DFT-PBEsol gives the (11-20) surface of SrSi2 [P-3m1] (4.0 Å thin film) an average nearest-neighbour interatomic distance of 2.663 Å, a z_max − z_min of the slab's atomic positions of 2.046 Å and a closest atom–atom distance of 2.299 Å. DFT-PBEsol gives the (11-20) surface of TiNbN2 [P-6m2] (8.7 Å thin film) an average nearest-neighbour interatomic distance of 2.073 Å, a z_max − z_min of the slab's atomic positions of 7.166 Å and a closest atom–atom distance of 1.946 Å.